DFT results

Within HSE06 on r2SCAN geometries, an O atom (bonded to 2 Ga and 2 Zn; 3.75 Å from the defect) at an O vacancy holding one H (charge -1; as H on metal; the missing O was bonded to 1 In, 1 Ga and 1 Zn; nearest metals In at 1.9 Å, Ga at 2.1 Å, Zn at 2.1 Å, Ga at 2.8 Å and Ga at 3.2 Å) in amorphous InGaZnO₄ (a-InGaZnO₄) (remark: such values missed their lab check; a learned potential made the glass; it may ionize in a larger cell; metals trap two of the electrons, and in HSE06 such forms are almost never as stable as charge +1) is found to have a ¹⁷O C_Q of -2.93 MHz.
An O atom (bonded to 1 In, 1 Ga and 2 Zn; 3.34 Å from the defect) at an O vacancy (charge 0; the missing O was bonded to 1 In, 1 Ga and 2 Zn; nearest metals Ga at 1.7 Å, In at 1.9 Å, Zn at 2.0 Å, Zn at 2.6 Å and Ga at 2.8 Å) in amorphous In-Ga-Zn oxide (In:Ga:Zn = 2:1:3) was studied in DFT (r2SCAN) (remark: such values missed their lab check; a learned potential made the glass; it may ionize in a larger cell; the sign means little, as η is near 1), where its ¹⁷O C_Q equals -3.51 MHz and its η (EFG) equals 0.94.
An O atom (bonded to 1 In and 2 Ga at 1.82 to 2.28 Å) in amorphous oxide of In and Ga in the atomic ratio 1:1 (defect-free, quenched sample 4) was studied in HSE06 on r2SCAN geometries (remark: such values missed their lab check; a learned potential made the glass), where its ¹⁷O C_Q equals 6.09 MHz.
An O atom (bonded to 2 In and 1 Ga; 2.95 Å from the defect) at an O vacancy (charge 0; the missing O was bonded to 2 Ga and 1 Zn; nearest metals Ga at 1.4 Å, Ga at 1.5 Å, Zn at 2.1 Å, Ga at 2.8 Å and Ga at 3.7 Å) in amorphous In-Ga-Zn oxide (In:Ga:Zn = 2:1:1) was studied in LAK on r2SCAN geometries (remark: such values missed their lab check; a learned potential made the glass), where its ¹⁷O C_Q equals 4.61 MHz.
An O atom (bonded to 4 In; 3.71 Å from the defect) at an O vacancy (charge 0; the missing O was bonded to 1 In and 2 Ga; nearest metals Ga at 1.5 Å, In at 1.7 Å, Ga at 2.9 Å, In at 3.0 Å and Zn at 3.2 Å) in amorphous mixed oxide of indium, gallium and zinc in the atomic proportions 4:2:3 was studied in LAK on r2SCAN geometries (remark: such values missed their lab check; a learned potential made the glass), where its ¹⁷O C_Q equals -2.28 MHz.
Within DFT (r2SCAN), an O atom (bonded to 1 In and 2 Ga; 3.97 Å from the defect) at interstitial H (charge -1; as a hydroxyl; nearest metals Zn at 2.4 Å, Ga at 2.5 Å, In at 2.5 Å, In at 3.0 Å and Ga at 3.2 Å) in amorphous mixed oxide of indium, gallium and zinc in the atomic proportions 2:2:1 (remark: such values missed their lab check; a learned potential made the glass; it may ionize in a larger cell; metals trap two of the electrons, and in HSE06 such forms are almost never as stable as charge +1) is found to have a ¹⁷O C_Q of 5.75 MHz and a η (EFG) of 0.24.
An O atom (bonded to 1 In and 3 Zn; 2.68 Å from the defect) at an O vacancy holding two H (charge 0; as two H on metals; the missing O was bonded to 1 In, 1 Ga and 2 Zn; nearest metals Ga at 1.8 Å, Zn at 1.8 Å, Zn at 2.5 Å, In at 2.9 Å and Zn at 3.5 Å) in amorphous mixed oxide of indium, gallium and zinc in the atomic proportions 1:3:6 was studied in LAK on r2SCAN geometries (remark: such values missed their lab check; a learned potential made the glass; includes a lasting rearrangement of the glass), where its ¹⁷O C_Q equals 1.80 MHz.
An O atom (bonded to 2 In, 1 Ga and 1 Zn at 1.88 to 2.33 Å) in amorphous mixed oxide of indium, gallium and zinc in the atomic proportions 5:1:6 (defect-free, quenched sample 3) was studied in LAK on r2SCAN geometries (remark: such values missed their lab check; a learned potential made the glass), where its ¹⁷O C_Q equals -2.89 MHz.